Computed values

| Compound | Symmetry | System | Method | Remark | Static relative permittivity | experimental value |
|---|---|---|---|---|---|---|
| rhombohedral CoAlO3 | #148 | under an applied pressure of 3 GPa | DFT-PBEsol | doubtful | 12.4 | - |
| rock-salt RbBr | Fm-3m | - | DFT-PBEsol | - | 5.3 | static permittivity 4.884 (300 K) |